Computed values

Q: What does WC give for Rb$_2$Sc$_2$Sb$_2$S [I4/mmm] (remark: doubtful: it includes the strain energy of another functional's geometry)?
A: The formation energy from the elements is -1.15 eV atom⁻¹.

Task: estimate the HSE12s result for Fe$_3$GaN [Cmcm] (remark: doubtful: it relaxed to a cell whose proportions differ from the given one's by over 8%).
Answer: mean atomic volume 13.1 Å³ per atom

Task: estimate the LAK result for K$_2$BaMnV$_2$O$_8$ [P$\bar{3}$m1] (remark: doubtful: it includes the strain energy of another functional's geometry).
Answer: formation energy from the elements -2.75 eV atom⁻¹

Task: estimate the TM result for SnC [R3m].
Answer: calculated smallest valence-to-conduction band gap at the same k-point 0.788 eV

Q: What does LDA give for TiNb$_3$B$_4$ [Pmm2] (remark: doubtful: it includes the strain energy of another functional's geometry)?
A: The formation energy from the elements is -0.85 eV atom⁻¹.

Q: What does optPBE-vdW give for Ta$_5$WTi$_4$ [P4/mmm] (at 3 GPa)?
A: The calculated band-gap energy is 0.00 eV.

Task: estimate the HSE06 result for Au$_4$AgSn [Cmmm].
Answer: mean atomic volume 18.5 Å³ per atom

Q: What does PBEsol give for ordered NiZr$_{0.625}$Ti$_{0.375}$ [I4/mmm] (applied [100]–[001] shear of +2.25%)?
A: The mean density of states in a window of roughly ±0.4 eV centred on E$_F$ is 1.137 states/eV per atom, the elastic strain energy is 0.786 meV per atom and the shear stress is 0.747 GPa.